| Crystal | Symmetry | System | Method | Remark | Energy relative to the P3m1 order with 20% unlike pairs [meV/atom] |
|---|---|---|---|---|---|
| In4PAs2Sb | P3m1 | P3m1 configuration, 40% heteroatomic pairs | AM05 | doubtful: it includes the strain energy of another functional's geometry | -0.170 |